Simulation summary

HISS predicts that the (11-20) facet of RuTlF6 in R-3m (11.6 Å thin film) has an electron affinity χ of 6.4 eV. HSE12s gives Cl substituting for I (next to 2 Mg and 1 Sr) in a sheet of SrMg2I6 (1 in 18) an electron affinity χ of 2.7 eV. rVV10 gives a sheet of Sn3S5Se in P31m (2 layers) (remark: doubtful) an electron affinity χ of 5.4 eV. r2SCAN+D3(BJ) gives the (1 0 0) facet of BeZn3Te4 in I-42m (14.9 Å thin film) an electron affinity χ of 4.4 eV. DFT-PBEsol gives the (1 1 0) facet of B3 lithium chloride (3.8 Å thin film) an electron affinity χ of 1.8 eV. PBEsol+D3(BJ)+U predicts that the (11-20) facet of LiDySe2 in R-3m (4.0 Å thin film) has an electron affinity χ of 3.1 eV. rVV10 gives a sheet of Sb6Se2Te7 in Cm (2 layers) (remark: doubtful) an electron affinity χ of 4.6 eV. HISS+SOC predicts that a (100) film of KLiS (about 13 Å thick, with Rb for the outermost K) has an electron affinity χ of 1.1 eV. DFT-PBEsol gives the (1 0 0) facet of CdHg4STe4 in Imm2 (9.0 Å thin film) an electron affinity χ of 4.3 eV. hybrid DFT (HSE06) gives the (0 0 1) facet of RhSbS in P213 (6.0 Å thin film) an electron affinity χ of 4.3 eV. DFT (LDA) predicts that the (0 1 0) facet of InGaAl3Sb5 in Imm2 (6.6 Å thin film) has an electron affinity χ of 4.9 eV. PBEsol+D3(BJ) gives a (100) film of CsHSe (about 10 Å thick (on the ordered crystal's own axes)) an electron affinity χ of 1.0 eV. HSEsol+SOC gives an isolated sheet of SnGeO3 in P21/c (2L) an electron affinity χ of 3.4 eV. mTASK gives the (11-20) surface of AgAlSe2 in P3m1 (5.6 Å film) an electron affinity χ of 2.7 eV. HISS+SOC predicts that the (11-20) facet of PbVAsO6 in P312 (10.0 Å thin film) has an electron affinity χ of 4.8 eV. r2SCAN+D3(BJ) predicts that the (11-20) facet of GaAl2N2P in P3m1 (5.0 Å thin film) has an electron affinity χ of 4.0 eV.